Calculated properties

LDA predicts that L12 NiPt$_3$ has a lowest zone-center optical phonon frequency (negative if imaginary) of 125.6 cm⁻¹. PBEsol gives AgAlO2 (space group Pna21) (+3% uniaxial strain along [001]) a lowest zone-center optical phonon frequency (negative if imaginary) of 48.00 cm⁻¹. PBEsol gives tetragonal lead titanium oxide (space group P4mm) (+1% biaxial strain in the (100) plane) a lowest zone-center optical phonon frequency (negative if imaginary) of 93.18 cm⁻¹, a mean phonon thermal conductivity κ$_{ph}$ at a temperature of 300 K of 4.568 W m-1 K-1, a lattice thermal conductivity perpendicular to the c axis at 300 K of 5.321 W m-1 K-1, a c-axis κ$_{lat}$ at 300 K of 3.061 W m-1 K-1 and a κ$_l$,avg (300 K, no isotope scattering) of 4.577 W m-1 K-1. Experiment gives unstrained PbTiO3 (P4mm) a thermal conductivity of 2 W/(m K) (single crystal). MACE-MPA-0 (machine-learned potential) gives tetragonal Zr$_2$NbAuN (space group P4/mmm) a lowest zone-center optical phonon frequency (negative if imaginary) of 71.78 cm⁻¹. MACE-MPA-0 (machine-learned potential) gives tetragonal CaHf$_2$Ir$_2$ (space group I4/mmm) a lowest zone-center optical phonon frequency (negative if imaginary) of 83.52 cm⁻¹. PET-OMAD-S+D3(BJ) (machine-learned potential) predicts that rhombohedral ScSI (space group R$\bar{3}$m) has a lowest zone-center optical phonon frequency (negative if imaginary) of 56.72 cm⁻¹. rVV10 predicts that trigonal ordered PtS$_{1.5}$Te$_{0.5}$ (space group P3m1) (+1.5% biaxial strain in the (0001) plane) has a lowest zone-center optical phonon frequency (negative if imaginary) of 36.48 cm⁻¹. HSE06 predicts that orthorhombic La$_2$AuAg$_3$ (space group Pmm2) has a lowest zone-center optical phonon frequency (negative if imaginary) of 49.55 cm⁻¹. r²SCAN gives rhombohedral HfZrCrMo$_3$ (space group R3m) a lowest zone-center optical phonon frequency (negative if imaginary) of 138.2 cm⁻¹. PBEsol gives MoNAs (space group Cmc21) a lowest zone-center optical phonon frequency (negative if imaginary) of 143.8 cm⁻¹. PET-OMat-S (machine-learned potential) predicts that cubic RhCo$_7$ (space group Fm$\bar{3}$m) (on the lattice of RhCu7) has a lowest zone-center optical phonon frequency (negative if imaginary) of 84.43 cm⁻¹. PET-OMAD-S (machine-learned potential) gives triclinic Y$_2$W$_2$Se$_9$ (space group P$\bar{1}$) a lowest zone-center optical phonon frequency (negative if imaginary) of 33.85 cm⁻¹. PET-OMat-S (machine-learned potential) predicts that orthorhombic PbHgTe$_2$ (space group Pmn2$_1$) (at 1 GPa) has a lowest zone-center optical phonon frequency (negative if imaginary) of 20.78 cm⁻¹. PBEsol predicts that AlB2P2As (space group I-4m2) (+3% biaxial strain in the (100) plane) has a lowest zone-center optical phonon frequency (negative if imaginary) of 147.9 cm⁻¹, a mean phonon thermal conductivity κ$_{ph}$ at a temperature of 300 K of 88.94 W m-1 K-1, a lattice thermal conductivity perpendicular to the c axis at 300 K of 105.7 W m-1 K-1 and a κ$_l$,avg (300 K, no isotope scattering) of 90.66 W m-1 K-1. r²SCAN predicts that orthorhombic La$_2$Ag$_4$ZnIn$_3$ (space group Amm2) (+6.75% shear strain between [100] and [010]) has a lowest zone-center optical phonon frequency (negative if imaginary) of 18.27 cm⁻¹. PET-MAD-S 1.6+D3(BJ) (machine-learned potential) predicts that cubic CsRbAuBr (space group F$\bar{4}$3m) has a lowest zone-center optical phonon frequency (negative if imaginary) of 54.47 cm⁻¹.